Simulation summary

formula  symmetry  system  theory  remark  electron band mass [m₀]
trigonal HgZn₅S₄Se₂  P3m1, no. 156  -  r²SCAN  -  0.16
tetragonal Au₂KP  I4̄2d, no. 122  +1.5% equibiaxial strain in (001)  r²SCAN  doubtful  0.21